Computed values

In2GaAs3 (No. 9); DFT (PBEsol); minimum nearest-neighbour distance: 2.458 angstrom